First-principles data

Q: What does r²SCAN give for RhPt2Zn8 [Immm]?
A: The spectral extent of optical hyperbolicity is 0.00 eV and the mean imaginary part of the interband dielectric function from 800 to 2500 nm is 29.

Task: estimate the r²SCAN result for La2Cu4InAl3 [P-4m2, tetragonal].
Answer: spectral extent of optical hyperbolicity 0.00 eV and mean imaginary part of the interband dielectric function from 800 to 2500 nm 30

Task: estimate the r²SCAN result for Zr2AuIn [P4/mmm].
Answer: spectral extent of optical hyperbolicity 0.00 eV and mean imaginary part of the interband dielectric function from 800 to 2500 nm 37

Q: What does r²SCAN give for Sc5InAl4 [P4/mmm, tetragonal]?
A: The spectral extent of optical hyperbolicity is 0.00 eV and the mean imaginary part of the interband dielectric function from 800 to 2500 nm is 25.

Task: estimate the r²SCAN result for SrCa2Zn4 [Immm, orthorhombic].
Answer: spectral extent of optical hyperbolicity 0.00 eV and mean imaginary part of the interband dielectric function from 800 to 2500 nm 28

Q: What does r²SCAN give for Sc2PdZn [P4/mmm, tetragonal]?
A: The spectral extent of optical hyperbolicity is 0.00 eV and the mean imaginary part of the interband dielectric function from 800 to 2500 nm is 24.

Task: estimate the r²SCAN result for LaNiZn11 [C2/m, monoclinic].
Answer: spectral extent of optical hyperbolicity 0.00 eV and mean imaginary part of the interband dielectric function from 800 to 2500 nm 50

Task: estimate the r²SCAN result for BaAu2Zn5 [Immm, orthorhombic].
Answer: spectral extent of optical hyperbolicity 0.00 eV and mean imaginary part of the interband dielectric function from 800 to 2500 nm 41

Q: What does r²SCAN give for LaIrAuSn2 [P4/nmm]?
A: The spectral extent of optical hyperbolicity is 0.00 eV and the mean imaginary part of the interband dielectric function from 800 to 2500 nm is 28.

Q: What does r²SCAN give for ZrCuAl [Imma]?
A: The spectral extent of optical hyperbolicity is 0.00 eV and the mean imaginary part of the interband dielectric function from 800 to 2500 nm is 40.

Q: What does r²SCAN give for Cu2SeF [C2/m]?
A: The spectral extent of optical hyperbolicity is 0.00 eV and the mean imaginary part of the interband dielectric function from 800 to 2500 nm is 15.

Task: estimate the r²SCAN result for Ag3Al5 [Amm2, orthorhombic].
Answer: spectral extent of optical hyperbolicity 0.00 eV and mean imaginary part of the interband dielectric function from 800 to 2500 nm 76

Task: estimate the r²SCAN result for CaMgAg4 [C2/m, monoclinic].
Answer: spectral extent of optical hyperbolicity 0.00 eV and mean imaginary part of the interband dielectric function from 800 to 2500 nm 37

Q: What does r²SCAN give for La4Ag3Ga [P4/mmm, tetragonal]?
A: The spectral extent of optical hyperbolicity is 0.00 eV and the mean imaginary part of the interband dielectric function from 800 to 2500 nm is 36.

Task: estimate the r²SCAN result for Sc2Rh5ZnSi2 [P4/mbm, tetragonal].
Answer: spectral extent of optical hyperbolicity 0.00 eV and mean imaginary part of the interband dielectric function from 800 to 2500 nm 42

Q: What does r²SCAN give for Mg2Au3Bi [P4/mmm, tetragonal]?
A: The spectral extent of optical hyperbolicity is 0.00 eV and the mean imaginary part of the interband dielectric function from 800 to 2500 nm is 38.

Task: estimate the r²SCAN result for BaLaPd4In2 [P-6m2, hexagonal].
Answer: spectral extent of optical hyperbolicity 0.00 eV and mean imaginary part of the interband dielectric function from 800 to 2500 nm 26

Q: What does r²SCAN give for YPt2O6 [P-31m, trigonal]?
A: The spectral extent of optical hyperbolicity is 0.00 eV and the mean imaginary part of the interband dielectric function from 800 to 2500 nm is 3.0.

Task: estimate the r²SCAN result for IrCuGa4 [I4_1/amd, tetragonal].
Answer: spectral extent of optical hyperbolicity 0.00 eV and mean imaginary part of the interband dielectric function from 800 to 2500 nm 48

Task: estimate the r²SCAN result for Cu3Si2 [R-3m, rhombohedral].
Answer: spectral extent of optical hyperbolicity 0.00 eV and mean imaginary part of the interband dielectric function from 800 to 2500 nm 69

Q: What does r²SCAN give for Y3IrC4 [C2/m]?
A: The spectral extent of optical hyperbolicity is 0.00 eV and the mean imaginary part of the interband dielectric function from 800 to 2500 nm is 30.

Q: What does r²SCAN give for La2Pd2Al [P4/mbm, tetragonal]?
A: The spectral extent of optical hyperbolicity is 0.00 eV and the mean imaginary part of the interband dielectric function from 800 to 2500 nm is 39.

Task: estimate the r²SCAN result for Ni2InSi [P63/mmc].
Answer: spectral extent of optical hyperbolicity 0.00 eV and mean imaginary part of the interband dielectric function from 800 to 2500 nm 19

Task: estimate the r²SCAN result for CaAg6Sn6 [Immm, orthorhombic].
Answer: spectral extent of optical hyperbolicity 0.00 eV and mean imaginary part of the interband dielectric function from 800 to 2500 nm 56